Computed values

Q: What does optB88-vdW//r2SCAN+rVV10 give for Mo(CO)6 adsorbed on a full inhibitor layer of benzenethiol (bound by PhSH → C6H5S* + ½ H2; 2.8 per nm²) on bare TiN(100) surface (1.78 nm² supercell) (remark: not checked against measurements; its electronic state is in doubt)?
A: The non-dissociative adsorption energy (negative if bound) is -0.64 eV.

Q: What does r2SCAN+rVV10 give for H2 adsorbed on a full inhibitor layer of butanoic acid (bound by nPrCOOH + OH* → C4H7O2* + H2O; 4.5 per nm²) on OH-terminated amorphous Al$_{2}$O$_{3}$ (7.2 OH nm⁻²) (1.11 nm² supercell) (remark: this method missed its lab check on layers' densities and losses; one patch of a glass that a learned potential made; the reference surface relaxed to a lower form; the slab has a lower form)?
A: The non-dissociative adsorption energy (negative if bound) is -0.09 eV.

Q: What does optB88-vdW//r2SCAN+rVV10 give for H2 adsorbed on a full inhibitor layer of aniline (bound by aniline → C6H6N* + H*; 1.4 per nm²) on amorphous SiO$_{2}$ after drying, with exposed, strained Si and a free OH coverage of 1.4 per nm² (1.45 nm² supercell) (remark: r2SCAN+rVV10 missed its lab check on layers' densities and losses; one patch of a glass that a learned potential made; the slab has a lower form)?
A: The non-dissociative adsorption energy (negative if bound) is -0.10 eV.

Q: What does optB88-vdW//r2SCAN+rVV10 give for (cyclopentadienyl)indium adsorbed on OH-terminated amorphous HfO$_{2}$ (6.7 OH nm⁻²) (1.19 nm² supercell) (remark: not checked against measurements; one patch of a glass that a learned potential made)?
A: The non-dissociative adsorption energy (negative if bound) is -0.94 eV.

Q: What does optB88-vdW//r2SCAN+rVV10 give for tetrakis(dimethylamido)hafnium adsorbed on a full inhibitor layer of phenol (bound by phenol → C6H5O* + ½ H2; 2.5 per nm²), less one molecule per cell, on bare Ru(0001) (1.57 nm² cell) (remark: not checked against measurements)?
A: The non-dissociative adsorption energy (negative if bound) is -1.20 eV.

Task: estimate the optB88-vdW//r2SCAN+rVV10 result for tetrakis(dimethylamido)hafnium adsorbed on a full inhibitor layer of FC6H4NH2 (bound by FC6H4NH2 → C6H5NF* + ½ H2; 2.7 per nm²) on bare W(110) slab (1.48 nm² supercell) (remark: not checked against measurements).
Answer: non-dissociative adsorption energy (negative if bound) -1.19 eV

Task: estimate the rev-vdW-DF2//r2SCAN+rVV10 result for trihydrido(trimethylamine)aluminium adsorbed on a full inhibitor layer of butanethiol (bound by BuSH → C4H9S* + ½ H2; 6.1 per nm²) on bare Cu(111) slab (1.48 nm² supercell) (remark: not checked against measurements).
Answer: non-dissociative adsorption energy (negative if bound) -0.26 eV

Task: estimate the optB88-vdW//r2SCAN+rVV10 result for H2 adsorbed on amorphous Si3N4 with 4.3 NH2 and 4.3 NH per nm², carrying the product of Ru(PhEt)(Et-chd) → Ru(PhEt)* + Et-chd (1.16 nm² supercell) (remark: not checked against measurements; includes a rearrangement of the surface; one patch of a glass that a learned potential made; the precursor's own reaction is doubtful; the reference surface relaxed to a lower form; the slab has a lower form).
Answer: non-dissociative adsorption energy (negative if bound) 0.00 eV

Q: What does rev-vdW-DF2//r2SCAN+rVV10 give for MoF6 adsorbed on a full inhibitor layer of butanal (bound by butanal → C4H7O* + ½ H2; 5.9 per nm²) on bare Mo(110) slab (1.54 nm² supercell) (remark: not checked against measurements; the adsorbed precursor is ionized, so this holds only at about one per cell)?
A: The non-dissociative adsorption energy (negative if bound) is -1.34 eV.

Task: estimate the HSE06-D3(BJ)//r2SCAN+rVV10 result for H2 adsorbed on amorphous MoO3 with 4.1 OH per nm² (a model of molybdenum's native oxide), carrying the product of O-H* + Ru(EtCp)2 → O-Ru(EtCp)* + EtCpH (1.46 nm² supercell) (remark: not checked against measurements; one patch of a glass that a learned potential made; the reference surface relaxed to a lower form).
Answer: non-dissociative adsorption energy (negative if bound) -0.12 eV

Task: estimate the r2SCAN+rVV10 result for tetrakis(dimethylamido)hafnium adsorbed on a full inhibitor layer of pyridine (bound by pyridine → pyridine*; 1.9 per nm²), less one molecule per cell, on amorphous RuO$_{2}$ film on Ru(0001) bearing 3.8 OH/nm² (model of the native oxide on Ru) (1.57 nm² supercell) (remark: not checked against measurements; one patch of a glass that a learned potential made).
Answer: non-dissociative adsorption energy (negative if bound) -2.05 eV

Q: What does optB88-vdW//r2SCAN+rVV10 give for MoCl5 adsorbed on a full inhibitor layer of ethanol (bound by EtOH → C2H5O* + H*; 5.1 per nm²) on bare C54-TiSi2(001) (1.57 nm² cell) (remark: not checked against measurements; the adsorbed precursor is ionized, so this holds only at about one per cell; the slab has a lower form)?
A: The non-dissociative adsorption energy (negative if bound) is -1.45 eV.